{"compound": "pair of neutral Y and In atoms in vacuum", "system": "lowest electronic state found, spin-unrestricted", "method": "scalar-relativistic r²SCAN", "expectation value of S² at a separation of 0.7 Å": 6.01, "expectation value of S² at a separation of 0.8 Å": 2.01, "expectation value of S² at a separation of 0.9 Å": 2.01, "expectation value of S² at a separation of 1 Å": 2.01, "expectation value of S² at a separation of 1.1 Å": 2.01, "expectation value of S² at a separation of 1.2 Å": 2.01}
{"compound": "InGaZnO4 (amorphous, quench rate = 270 K/ps)", "system": "O atom (bonded to 2 In and 1 Ga at 1.84 to 2.13 Å), defect-free, quenched sample 8", "method": "r²SCAN", "remark": "such values missed their lab check; a learned potential made the glass", "¹⁷O NMR quadrupolar coupling parameter C_Q [MHz]": 5.09, "EFG tensor asymmetry": 0.42}
{"compound": "amorphous Si3N4 surface with 4.3 NH2 nm⁻² and 4.3 NH nm⁻²", "system": "reaction Mo(CO)6 → Mo(CO)5* + CO at a full inhibitor layer of hexafluoroacetylacetone (enol) (bound by Hhfac + NH2* → C5HO2F6* + NH3; 1.7 per nm²), less one molecule per cell,, 1.16 nm² cell", "method": "r²SCAN+rVV10", "remark": "one patch of a glass that a learned potential made; the slab has a lower form", "Bader atomic charge of the N atom taking part in the reaction, at the transition state [e]": -1.53, "Bader atomic charge of the Mo atom taking part in the reaction, at the transition state [e]": 1.45, "Bader atomic charge of the C atom taking part in the reaction, at the transition state [e]": 1.13}
{"compound": "ZnF2(110)", "system": "reaction ZnI2* → Zn vacancy + ZnI2(g) at a top Zn atom (originally bonded to 5 F), 1.65 nm² cell", "method": "RPBE//r²SCAN+rVV10", "remark": "not checked against measurements; a state may be metastable", "E_des of the etch product [eV]": -0.02}
{"compound": "gaseous PtS2⁺", "system": "quartet, rearranged, cation of: platinum disulfide", "method": "ωB97X-D3(BJ)", "remark": "a ground state's spin is unsure", "stockholder (Hirshfeld) charge on Pt [e]": 0.58, "per-atom S Hirshfeld charge [e]": 0.21, "Hirshfeld Nα − Nβ for the Pt atom": 1.16, "Hirshfeld spin population per S atom": 0.92}
{"compound": "elementary step SiHCl3* → SiCl3* + H* on the Si-terminated (011) surface of IrSi (axes b < a < c)", "method": "harmonic transition-state theory on RPBE//rev-vdW-DF2", "remark": "the reactant is unbound in this method, so this means little", "log10(kf/s⁻¹) at 200 °C": 10.5, "log10(kf/s⁻¹) at 300 °C": 10.8, "log10(kf/s⁻¹) at 400 °C": 11.0}
{"compound": "hydroxylated β-Ga2O3(010) (5.8 terminal OH/nm², 5.8 bridging OH/nm²)", "system": "surface Ga atom (bonded to 6 O; 3.2 Å below the surface's top heavy atom; one of 4 alike)", "method": "r²SCAN+rVV10", "shortest Ga–O bond length [Å]": 1.93, "longest Ga–O bond [Å]": 2.09}
{"compound": "boron carbide", "space_group": "#8", "system": "nickel interstitial", "method": "r²SCAN with HSE06 band edges", "remark": "a lower state may be missing; less sure for a partly filled d or f shell; a charge may not be stable; the host's gap may be too narrow", "(+2/+1) defect level above the top of the valence band [eV]": 0.18, "(+2/+1) defect level below the bottom of the conduction band [eV]": 3.62, "(0/−2) defect level above the top of the valence band [eV]": 3.73, "(0/−2) defect level below the bottom of the conduction band [eV]": 0.06}
{"compound": "reactant complex (RC) of MoCl5(g) + SiH(OSiH3)3(g) → Mo(Si(OSiH3)3)Cl4(g) + HCl(g)", "system": "doublet; second reactant: a molecular model of a hydride; surface modeled: silica", "method": "ωB97M-V//ωB97X-D3(BJ)", "remark": "not checked against measurements", "enthalpy change from the free reactants at 298 K [kJ mol⁻¹]": -43.4}
{"compound": "platinum", "space_group": "#225", "system": "in shear on (111) along [-1-12], other stresses relaxed", "method": "PBEsol", "remark": "sensitive to the electronic smearing; past the first instability in r2SCAN", "Cauchy shear stress τ under 7% shear deformation [GPa]": 4.18, "Cauchy shear stress τ under 10.5% shear deformation [GPa]": 5.31, "Cauchy shear stress τ under 14% shear deformation [GPa]": 5.99, "Cauchy shear stress τ under 15.8% shear deformation [GPa]": 6.19, "Cauchy shear stress τ under 17.5% shear deformation [GPa]": 6.25, "Cauchy shear stress τ under 19.2% shear deformation [GPa]": 6.15}
{"compound": "tantalum phosphide", "space_group": "#109", "system": "free-standing (112) slab, 1.74 nm thick,, 16 atomic layers, unlike faces with the top one Ta-terminated, 300 K, current along [1-10], by projection on atomic spheres", "method": "r²SCAN", "remark": "magnetic here, unlike the bulk, perhaps spuriously; functionals differ widely on its moments", "relative contribution of atomic layer 1 from the top (tantalum) to the ballistic conductance [%]": 27.0, "relative contribution of atomic layer 2 from the top (phosphorus) to the ballistic conductance [%]": 1.8, "relative contribution of atomic layer 3 from the top (tantalum) to the ballistic conductance [%]": 10.6, "relative contribution of atomic layer 4 from the top (phosphorus) to the ballistic conductance [%]": 0.9, "relative contribution of atomic layer 5 from the top (tantalum) to the ballistic conductance [%]": 7.8, "relative contribution of atomic layer 6 from the top (phosphorus) to the ballistic conductance [%]": 0.6}
{"compound": "molybdenum monoboride", "space_group": "#141", "system": "r2SCAN structure", "method": "LAK", "product of bulk resistivity and electron mean free path for current along a, with constant mean free path [×10⁻¹⁶ Ω m²]": 9.18, "(ρ₀λ)_c, constant mean free path [×10⁻¹⁶ Ω m²]": 14.1, "ρλ product (constant mean free path, from the direction-averaged conductivity) [×10⁻¹⁶ Ω m²]": 10.4}
{"compound": "tantalum nitride", "space_group": "#225", "system": "random distribution of tantalum vacancies, 12.0 per 100 lattice sites, or 24% of the Ta sites, atoms at rest, averaged over directions", "method": "LDA + Kubo-Greenwood on PBEsol geometries", "remark": "not checked against measurements; the true value may be far higher, owing to localization; the perfect host distorts too; part may come from the host's own distortion", "ρ0 [μΩ cm]": 276, "residual resistivity per unit defect concentration [μΩ cm per % of sites]": 23}
{"compound": "CH2NH* dissociation into CH2* + NH* on ScSi(010) with a mixed Sc/Si termination (c < a < b)", "method": "rev-vdW-DF2", "remark": "not checked against measurements; the program warned about an electronic state", "reaction energy E_rxn, non-interacting separate adsorbates [eV]": 0.01}
{"compound": "ZrSi2(021) slab with one Ta atom substituted at the Zr site 1.1 Å below its Si-terminated surface", "system": "axes c < a < b", "method": "rev-vdW-DF2", "Δz of Ta from the topmost clean-surface atoms (positive outward) [Å]": -1.29, "off-center displacement of Ta [Å]": 0.20, "distance from the tantalum atom to its nearest silicon neighbor [Å]": 2.62, "AIM atomic charge q_Ta [e]": 0.91, "largest atomic displacement in the host lattice [Å]": 0.16}
{"compound": "Ga dangling bond back-bonded to three N atoms near the HfO2/GaN(0001) interface", "system": "0.7 Å into the GaN from interface 1, the Ga face, (0001), of GaN against HfO2, total charge 0, reaction: Ga• + H2 → Ga-H + H", "method": "r²SCAN+rVV10", "remark": "one path at one site in one model; the end was held apart, and is no minimum; the released atom ends up bonded, not free; not checked against measurements", "energy of the reaction-path end point relative to the neutral dangling bond and H2 at infinite separation [eV]": 0.91}